DFT results

Calculations on InSnCu2 (space group P-6m2) (3/3 superlattice) with HSE06 hybrid DFT yield a mean atomic volume of 18.9 Å3/atom.
With DFT (PBEsol), we obtain for Pd4Au (space group Immm) a mean atomic volume of 15.0 Å3/atom.